- Ag2AuGe (Pmmn, orthorhombic): r²SCAN volume per atom 17.5 Å^3/atom
- Cr2Si9C9P4 (P3m1, trigonal): HSE formation enthalpy -0.12 eV atom⁻¹
- Cs2Cd2O3 (C2/m, monoclinic): DD-r2SCANH with spin-orbit coupling calculated band gap Eg 3.14 eV
- TiNb7N12 (Pmm2, orthorhombic): r²SCAN shear modulus 170 GPa, tensile modulus 433 GPa
- Al4Sb2Te2Se (Cm): r2SCAN+rVV10 net magnetization 0.00 μB/atom
- LaCuTeSe (P3m1): r2SCAN+rVV10 volume per atom 27.9 Å^3/atom
- Ni26Bi15S16 (Pm): r2SCAN+rVV10 (remark: the magnetic order is undecided) largest site-resolved magnetic moment 0.51 Bohr magnetons, spontaneous magnetization 0.00 T, Fermi-level spin polarization magnitude 0.00 %, energetic preference for ferromagnetism over the lowest-lying alternative ordering -2 meV per magnetic atom
- Cu2SiSe3 (Imm2, orthorhombic), H_i: r2SCAN, against HSE06's band edges donor ionization energy 0.34 eV, defect acceptor level above the valence band edge 0.18 eV, depth of the deepest CTL from the closest band edge 0.18 eV, ΔE_form(H_i, q = +1) at the VBM 1.49 eV
- low-temperature germanium disulphide (Fdd2, orthorhombic), (110) slab: r2SCAN+rVV10 γ_surf 0.41 J/m²
- HoPd2Si (Pnma), (201) surface: r²SCAN E_vac − EF 3.95 eV
- Pd6TlBi11 (Cm, monoclinic): r²SCAN net magnetization 0.00 μB/atom
- NaSiTe2 (P-421c): r2SCAN+rVV10 density 3.83 g/cc, energy relative to the most stable decomposition products 74 meV per atom, cohesive energy 3.20 eV atom⁻¹